{"compound": "4H-SiC", "space_group": "P63mc", "system": "vacancy on Si's site, 4H polytype, hexagonal (h) Si site, charge +2", "method": "HSE", "remark": "from a small supercell, whose images affect the defect strongly; a lower structure may have been missed; this charge state may not be the stable one", "vacancy–C distance (3 nearest C atoms) [Å]": 2.12, "separation between the vacancy and its 4th closest C atom [Å]": 2.15}